compound & space group & system & method & mean density of states in a window of roughly ±0.2 eV centred on E$_F$ [states/eV per atom] \\
\hline
rhombohedral LiOsO$_3$(11$\bar{2}$0) & #167 & film 7.6 angstroms in thickness & r2SCAN+rVV10 & 0.352 \\
IrCuAl2 & - & (110) film, about 8 Å thick, with Ga for the outermost Al & DFT (PBEsol) & 0.447 \\
hexagonal Pd2Ge & P-62m & (10-10) surface, 17.4 Å film & DFT (PBE) & 0.266 \\
MoC & - & thin (10$\bar{1}$0)-oriented layer, roughly 8 Å in thickness, outermost C sites occupied by As & PBE+SOC & 0.719 \\